First-principles data

Q: What does r²SCAN give for Mn2FeRh9 (space group No. 123)?
A: The Mn 3d orbital occupancy per atom is 5.5, the occupied Mn 3d band centre relative to EF is -2.85 eV, the Fe 3d orbital occupancy per atom is 6.4, the occupied Fe 3d band centre relative to EF is -3.60 eV, the Rh 4d orbital occupancy per atom is 8.3 and the occupied Rh 4d band centre relative to EF is -2.84 eV.

Task: estimate the r²SCAN result for TiNi4Si2 (space group No. 136).
Answer: plasma energy ħω_p 2.14 eV, Fermi velocity vF (rms) 1.80 ×10⁵ m/s, ρ0λ product 21.5 ×10⁻¹⁶ Ω m², minimum plasma frequency 1.86 eV, maximum plasma frequency 2.60 eV and ρ0λ along the best axis 15.9 ×10⁻¹⁶ Ω m²